First-principles data

## CuZr3Te6 (space group P31m), compare: mixture
PBEsol against the same mixture results
formation energy with respect to competing phases (PBEsol): 24 meV/atom

## Si8BAs (space group P1), compare: mixture
PBEsol against the same mixture results
formation energy with respect to competing phases (PBEsol): 29 meV/atom

## Li2PtBi (space group F-43m), compare: mixture
PBEsol against the same mixture results
formation energy with respect to competing phases (PBEsol): -11 meV/atom

## SrZn4Al (space group Cmmm), compare: mixture
PBEsol against the same mixture results
formation energy with respect to competing phases (PBEsol): 17 meV/atom

## Li2PbSn2 (space group Cmmm), compare: mixture
PBEsol against the same mixture results
formation energy with respect to competing phases (PBEsol): 44 meV/atom

## CaY5As4 (space group P-3m1), compare: mixture
PBEsol against the same mixture results
formation energy with respect to competing phases (PBEsol): 42 meV/atom

## Li5NdB16O28 (space group P1), compare: mixture
PBEsol against the same mixture results
formation energy with respect to competing phases (PBEsol): 35 meV/atom

## CaSn3 (space group Pm-3m), compare: mixture
PBEsol against the same mixture results
formation energy with respect to competing phases (PBEsol): -78 meV/atom

## LuMg2Ga2 (space group I4/mmm), compare: mixture
PBEsol against the same mixture results
formation energy with respect to competing phases (PBEsol): 63 meV/atom

## PaSi3 (space group Pm-3m), compare: mixture
PBEsol against the same mixture results
formation energy with respect to competing phases (PBEsol): -75 meV/atom

## Fe2RuAl (space group F-43m), compare: mixture
PBEsol against the same mixture results
formation energy with respect to competing phases (PBEsol): 143 meV/atom

## K3NaB3N3 (space group P3), compare: mixture
PBEsol against the same mixture results
formation energy with respect to competing phases (PBEsol): 37 meV/atom